First-principles data

Task: estimate the PBEsol result for a (100)-oriented film of CuGa₂AsTe₂ (~10 Å thick, indexed on the ordered crystal's axes, outermost As replaced by Bi).
Answer: electron affinity χ 3.82 eV

Task: estimate the SCAN+rVV10 result for the rock-salt BaPo(110) surface (10.0 Å thick).
Answer: electron affinity χ 2.43 eV

Q: What does LDA give for the (0001) surface of SiGe [P-6m2] (6.4 Å film, hydrogen-capped)?
A: The electron affinity χ is 3.73 eV.

Task: estimate the optB86b-vdW result for the monoclinic YS₂(001) surface [P2₁/c] (11.6 Å thick).
Answer: electron affinity χ 4.02 eV

Q: What does HSE06 give for the tetragonal AgCl(110) surface [P4₂/mnm] (12.5 Å thick) (remark: doubtful: the cells may differ in a second way, such as a distortion that only some of them made, so their differences needn't come from the stated change)?
A: The electron affinity χ is 4.45 eV.
In experiments on AgCl (Fm-3m), the electron affinity is 3 eV.

Q: What does HSE06+D3 give for a two-dimensional structure of orthorhombic ScTeI [Pmmn] (1-layer slab)?
A: The electron affinity χ is 4.04 eV.

Task: estimate the r²SCAN result for the (010) surface of CsRb4Br5 [Immm] (10.4 Å film).
Answer: electron affinity χ 1.10 eV

Q: What does HISS give for the half-Heusler VRuSb(110) surface (12.7 Å thick)?
A: The electron affinity χ is 3.99 eV.

Q: What does HSEsol give for the orthorhombic CsRbTlSb(010) surface [Imm2] (12.4 Å thick)?
A: The electron affinity χ is 1.47 eV.

Task: estimate the HSE06 result for a two-dimensional structure of ZrSHBr (remark: doubtful).
Answer: electron affinity χ 4.31 eV

Task: estimate the HSE06 result for the hexagonal Rb₂NaP(101̄0) surface [P6₃/mmc] (4.6 Å thick).
Answer: electron affinity χ 1.47 eV

Q: What does HSE12 give for the monoclinic Ba₂Sn₃O₈(110) surface [C2/m] (11.4 Å thick)?
A: The electron affinity χ is 2.15 eV.

Task: estimate the r2SCAN+D3(BJ)-ATM result for the rhombohedral ordered Mg₀.₄Cd₀.₂Zn₀.₄Se(112̄0) surface [R3m] (8.2 Å thick).
Answer: electron affinity χ 3.58 eV

Task: estimate the r2SCAN+D3(BJ) result for a two-dimensional structure of monoclinic In₂Sb₄Se₄Te₅ [Cm] (1-layer slab).
Answer: electron affinity χ 4.73 eV

Q: What does r²SCAN give for the monoclinic BaSnNb₂O₈(100) surface [C2/m] (4.5 Å thick)?
A: The electron affinity χ is 4.07 eV.

Q: What does HSE06+D3 give for a two-dimensional structure of monoclinic ordered MoSe₁.₅Te₀.₅ [C2/m] (2-layer stack)?
A: The electron affinity χ is 3.49 eV.

Q: What does HSE06 give for the (110) surface of Bi4S3Se3 [Pmc21] (7.8 Å film)?
A: The electron affinity χ is 4.04 eV.

Q: What does HSE06 give for the (010) surface of RbLiCdS2 [C2/m] (4.2 Å film)?
A: The electron affinity χ is 2.06 eV.

Task: estimate the HSE06 result for the monoclinic FeSbSe(010) surface [P2₁/c] (12.1 Å thick).
Answer: electron affinity χ 4.33 eV

Q: What does SCAN+rVV10 give for the orthorhombic Rb₂AgNbSe₄(100) surface [Fddd] (6.0 Å thick)?
A: The electron affinity χ is 3.52 eV.

Task: estimate the HSEsol result for a two-dimensional structure of MnTa₂F₁₂.
Answer: electron affinity χ 3.73 eV

Task: estimate the mBEEF result for the orthorhombic ordered Ge₀.₇₅Si₀.₂₅(010) surface [Pmm2] (13.0 Å film with H-terminated surfaces).
Answer: electron affinity χ 3.92 eV

Q: What does HISS+SOC give for the trigonal Al₂BPAs₂(112̄0) surface [P3m1] (7.5 Å thick)?
A: The electron affinity χ is 4.22 eV.

Task: estimate the PBEsol result for the rhombohedral Li₄SrBi₂(112̄0) surface [R3̄m] (11.9 Å thick).
Answer: electron affinity χ 3.31 eV